| compound | symmetry | theory | E_form [eV atom⁻¹] |
|---|---|---|---|
| chalcopyrite AlCuSe2 | - | r²SCAN+rVV10 | -0.74 |
| In2Rh2La | P4/nmm | r2SCAN | -0.64 |